[r2SCAN] non-crystalline InGaZnO4, O atom (bonded to 3 Ga; 3.17 Å from the defect) at interstitial H (charge -1; as H on metal; nearest metals Zn at 1.7 Å, In at 1.9 Å, Zn at 2.7 Å, In at 2.9 Å and Ga at 3.3 Å) (remark: not checked against measurements; a learned potential made the glass; usually not the lowest form at this charge; includes a lasting rearrangement of the glass; without the cell's charged background, about 0.2 eV higher per unit of positive charge; with the core hole its sign may differ): initial-state O 1s binding-energy shift (relative to its element's mean in the defect-free film) = -0.06 eV, initial-state O 1s binding-energy shift (relative to the same atom without the defect) = -0.11 eV